Simulation summary

r2SCAN run on Pd at the (20-21)[1-210] symmetric tilt grain boundary in hcp Ru, most stable site, one solute atom per 0.72 nm² finished: distance from the Pd solute to the nearest Ru atom = 2.71 angstrom, Bader charge of the palladium solute = -0.27 e, Voronoi atomic volume of segregated Pd = 15.2 Å³